Simulation summary

compound & system & theory & remark & core-level Rh 3d5/2 binding energy (from the Fermi level, calibrated to one measured line) [eV] & core-level Rh 3d5/2 binding-energy shift (relative to the substrate's own line) [eV] \\
\hline
uncovered (111) face of rhodium & surface Rh atom (bonded to 9 Rh, and to C of the adsorbate; level with the adsorbate-free surface's top heavy atom; one of 6 alike) beside the adsorbed product of the step AlMe2* → AlMe* + Me* (earlier: AlMe3 monomer dissociates at its bond to Me), adsorbed at a surface density of 1.01 × 10¹⁴ per cm² & RPBE ΔSCF on r2SCAN+rVV10 geometries & its lab check passed, but had no case like this; the product may have lower forms & 306.96 & -0.26 \\